Computed values

| crystal | case | functional | remark | result |
|---|---|---|---|---|
| H interstitial near the interface of pseudomorphic In0.5Ga0.5P with GaAs(001) | 0.4 Å into the GaAs from interface 1, bonded to 1 P at charge +1, bonded to 1 Ga at charge -1 | TASK | one site in one model; its depth differs with its charge; the same calculation in HSE06 missed its lab check | trap energy ET − EV for the +1/-1 transition, with respect to the GaAs valence band 0.78 eV |
| interfacial As dangling bond backed by three Ga, with H added, in HfO2/GaAs(110) | 1.1 Å into the GaAs from interface 2, the lower (110) face of GaAs against HfO2 | DFT (r2SCAN) | one site in one model; one charge is only metastable; a lower structure may be missing; the passivant doesn't stay bonded at the defect; the defect moves or rebonds away from this site; a nearby site is lower; a lower state of another sort isn't counted; includes a wider rearrangement of the stack; its depth differs with its charge; the same calculation in HSE06 missed its lab check | trap energy ET − EV for the -1/-2 transition, with respect to the GaAs valence band 1.06 eV |